Calculated properties

| Crystal | Space group | Theory | Formation energy [eV per atom] |
|---|---|---|---|
| V4GaAlB4 | Cmmm | MACE-MPA-0 (machine-learned potential) | -0.62 |
| ordered W0.5Mo0.5O2 | P-3m1 | rev-vdW-DF2 | -2.07 |